First-principles data

Within r²SCAN, TaSnO₃N (space group Amm2) is found to have an energy of formation of -1.97 eV per atom.
Li4Ca3O5 (space group R-3m) was studied in r²SCAN, where its energy of formation equals -2.59 eV per atom.
Within rev-vdW-DF2, AlB2-type yttrium disilicide is found to have an energy of formation of -0.55 eV per atom.
PbCdK₂ (space group Cmcm) was studied in r2SCAN+rVV10, where its energy of formation equals -0.25 eV per atom.
Nb₂SnTe₄ (space group P2₁/c) was studied in r2SCAN+rVV10, where its energy of formation equals -0.52 eV per atom.
MoNbO₄ (space group P4̄2₁m) was studied in r2SCAN+U, where its energy of formation equals -2.59 eV per atom.
RuTaP (space group F4̄3m) was studied in r²SCAN, where its energy of formation equals -0.62 eV per atom.
ZnMg₂F₆ (space group P4₂/mnm) was studied in r²SCAN, where its energy of formation equals -3.42 eV per atom.